Calculated properties

Task: estimate the PBEsol result for rhombohedral zirconium nitride (Zr₃N₄) (R-3m, No. 166).
Answer: ΔE relative to I-43d 41.91 meV per atom